Formula	Case	Functional	Remark	Quadrupole coupling C_Q of ²H [MHz]	Field-gradient asymmetry η
InGaZnO4 in the amorphous phase	H atom (of a hydroxyl; nearest O at 0.972 and 2.23 Å; its O has Zn at 1.99 Å (which has 4 O), Zn at 2.00 Å (4 O), In at 2.32 Å (4 O)) at interstitial H (charge -1; as a hydroxyl; nearest metals Zn at 2.3 Å, Zn at 2.5 Å, Zn at 2.6 Å, In at 2.7 Å and Ga at 3.3 Å)	DFT (r2SCAN)	such values missed their lab check, which had only other elements; a learned potential made the glass; it may ionize in a larger cell; metals trap two of the electrons, and in HSE06 such forms are almost never as stable as charge +1	0.284	0.03